Simulation summary

crystal; system; functional; remark; a_iso(¹¹B) [MHz]; A_dip(¹¹B) (A∥ = A_iso + 2A_dip) [MHz]
zinc-blende BN; iron at the boron position, charge -1, spin 2, about D2d symmetry, nucleus: B with 4 N at 1.56 to 1.57 Å, 3.61 Å from the atom with the most spin, mean of 6 alike; HSE06 hybrid DFT; in a test radical the isotropic part was over 25% off the all-electron value; -0.06; 0.54